First-principles data

Crystal, System, Method, Remark, Initial-state Bader charge of Cu (no core hole) [e], Bader charge of Cu with the core hole (hole charge included) [e]
bare Cu(111), "surface Cu atom (bonded to 9 Cu, and to Cl of the adsorbate; 0.1 Å above the adsorbate-free surface's top heavy atom; one of 2 alike) beside intact adsorbed SbCl3, coverage 1.14 per nm²", r²SCAN on r²SCAN+rVV10 geometries, "at best metastable, as a reacted form is lower", 0.08, 0.58